monoclinic Ta3Nb2Te4 in Cm, monoclinic was studied in PBEsol, where its mean distance from Nb to its 7 nearest neighbours equals 2.871 Å and its mean distance from Ta to its 7 nearest neighbours equals 2.830 Å.

The (110) face of tetragonal LiPdH in P4/mmm, tetragonal (21.4 Å thick layer) was studied in r2SCAN-L, where its density of states within about 0.2 eV of the Fermi level equals 0.137 states/eV per atom.

Within LDA, the (11-20) face of rhombohedral strontium digermanide (SrGe2) in R-3m, rhombohedral (6.2 Å thick layer) (remark: doubtful: it includes the strain energy of another functional's geometry) is found to have a surface energy of 0.73 J/m².

Within optB88-vdW, a neutral H interstitial in BaIrGa2 in P63/mmc (32-atom cell) is found to have a density of states within about 0.4 eV of the Fermi level of 0.658 states/eV per atom.

A C_N center (site 2 of 2) in hexagonal Zr4InN3 in P63/mmc, hexagonal (substituted fraction x = 1/18) was studied in r²SCAN, where its density of states within about 0.4 eV of the Fermi level equals 0.262 states/eV per atom.

Experimentally, SnO2 (phase not stated) has a band gap of 3.5 eV (approximate value, undoped n-type). A Mo_Sn center in pyrite-type stannic oxide in Pa-3, cubic (x_Mo = 6.25%) was studied in r2SCAN+D3(BJ), where its computed widest gap near the Fermi level equals 1.577 eV.

The (11-20) surface of MoSiC2 in R3m (9.3 Å film) was studied in PET-MAD-S 1.6 (machine-learned potential), where its surface energy equals 2.07 J/m².

The (001) face of monoclinic KHgSe in C2/m, monoclinic (21.7 Å thick layer) was studied in PBEsol, where its computed band gap equals 0.76 eV.

Within r2SCAN+D3(BJ)-ATM, the (110) face of tetragonal AgZn4 in I4/m, tetragonal (13.0 Å thick layer) is found to have a surface energy of 1.27 J/m².

Within HSE06, the (010) surface of Mn2HfWO8 in Cmmm (3.5 Å film) (remark: not the ground state) is found to have an electron affinity of 5.37 eV.

orthorhombic Mg3ZnO4 in Cmmm, orthorhombic was studied in PBEsol, where its density equals 4.450 g/cm³, its mean distance to the nearest neighbour equals 2.101 Å, its lattice constant a equals 5.971 Å, its lattice constant b equals 8.451 Å, its lattice constant c equals 2.992 Å and its mean distance from Mg to its 6 nearest neighbours equals 2.106 Å.

Within MS0, the (100) surface of BeCd2SeTe2 in I-4m2 (6.4 Å film) is found to have a computed band gap of 1.54 eV.